Simulation summary

CH3CH(CH3)OH adsorbed on N/Ti-terminated TiN(100) | r2SCAN+rVV10//rev-vdW-DF2 (remark: the same calculation in rev-vdW-DF2 missed its lab check) | adsorbate binding energy (negative = attractive): -0.94 eV | ΔEf (vs. CH4(g), H2O(g), H2(g)): 1.43 eV
ZnEt2 adsorbed on amorphous Si2N2O with 1.7 NH2, 3.4 OH and 3.4 NH per nm², molecularly adsorbed at 0.85 per nm² | r2SCAN+rVV10 (remark: not checked against measurements; one small patch, and a learned potential made the glass; the surface is metastable, as it has a lower form) | electronic adsorption energy ΔE_ads, exothermic negative: -0.82 eV
BuPO3H2 adsorbed on 4H-SiC(0001), with one OH on each top Si atom, coverage 0.56 per nm², intact | ωB97M-V//r2SCAN+rVV10 (remark: not checked against measurements; an idealized termination) | electronic adsorption energy ΔE_ads, exothermic negative: -1.07 eV
H2O on a-SiO2 with 2.1 Me3SiO and 2.1 OH per nm², molecularly adsorbed at 0.69 per nm² | r2SCAN+rVV10 (remark: not checked against measurements; distant slab atoms move, so it may depend on the cell's size; one small patch, and a learned potential made the glass; the surface is metastable, as it has a lower form) | electronic adsorption energy ΔE_ads, exothermic negative: -0.61 eV